Formula & Symmetry & Functional & Remark & ΔE_mix vs. Fm-3m SnSe and Fm-3m SnS [meV per atom] \\
\hline
Sn2SeS & P4/mmm & PET-MAD-S 1.6 (machine-learned potential) & doubtful: the cell and its end members may not have kept one structure & 12.95 \\